Within HSE, a Zn atom (bonded to 4 O at 1.88 to 2.02 Å; 5.0 Å from the defect's centre; 6.9 Å into the amorphous InGaZn4O7 from the other interface) at N on O's site with added H (charge +6; 4.0 Å into the amorphous InGaZn4O7 from the interface) in a stack of amorphous HfO2/amorphous InGaZn4O7 heterostructure (remark: one small model of the interface; includes a wider rearrangement of the stack; an unsure alignment; atoms move off their sites) is found to have a zinc partial atomic charge (IAO scheme, ground state) of 1.51 e.
Within HSE, a Zn atom (bonded to 4 O at 1.95 to 2.17 Å; 4.5 Å from the defect's centre; 0.9 Å into the amorphous InGaZnO4 from the interface) at an O vacancy with 2 N in place of 2 O beside it (charge +5; spin moment 1 μB; 4.0 Å into the amorphous InGaZnO4 from the interface) in a stack of amorphous SiO2 on an amorphous InGaZnO4 substrate (structural model 2) (remark: one small model of the interface; includes a wider rearrangement of the stack; an unsure alignment; atoms move off their sites; the defect has rebonded away from its first site) is found to have a zinc partial atomic charge (IAO scheme, ground state) of 1.55 e.